{"compound": "cubic MgIrAgIn", "space_group": "F-43m", "method": "SCAN", "mean atomic volume [Å³/atom]": 16.7}
{"compound": "GeP2", "space_group": "Pa-3", "method": "optB88-vdW", "mean atomic volume [Å³/atom]": 19.1}